Calculated properties

orthorhombic ZrOSe (Pnma) by r2SCAN+rVV10 → change of the mean refractive index with pressure 2.35 10⁻³ per GPa, largest stress-optic coefficient 17.77 per TPa, largest acousto-optic figure of merit for longitudinal sound 7.62 10⁻¹⁵ s³/kg, largest Brillouin figure n⁷p²/ρv 523 10⁻⁹ m² s/kg